First-principles data

aqueous-phase H$_{3}$PO$_{4}$ attack cleaving the B–O linkage of a B(OH)$_{2}$-OSi(OH)$_{3}$ cluster representing borosilicate glass, 4 further explicit waters, etchant at 1 mol/L, associative path by B3LYP-D4/C-PCM (remark: this method missed its lab check) → Gibbs energy rise at 25 °C (between the two points that set ωB97M-V's barrier) 40.9 kJ/mol